DFT results

HSE06 on r²SCAN geometries gives an O atom (neighbours Ga at 1.87 Å (which has 4 O), In at 2.13 Å (4 O), In at 2.15 Å (4 O); 3.08 Å from the defect) at an O vacancy (charge +1; the missing O was bonded to 1 In, 1 Ga and 1 Zn; nearest metals Zn at 1.9 Å, In at 2.1 Å, Ga at 2.1 Å, Ga at 3.1 Å and Zn at 3.7 Å) in low-density a-InGaZnO4 model with ρ = 4.75 g·cm⁻³ (remark: a learned potential made the glass; this form is never the stable one in HSE06) a net s spin on the atom (in its PAW sphere) of 0.013 electrons and a net p spin on the atom (in its PAW sphere) of 0.069 electrons.
HISS gives S on O's site next to a vacancy of O in α-quartz SiO2 in P3221 (net spin 0 μB at charge 0 and 1 μB at charge -1) (remark: the same atoms are lower as another defect; such barriers missed their lab check, and real ones can be far lower) a classical capture barrier from the configuration-coordinate curves (electron capture at charge 0) of 0.22 eV.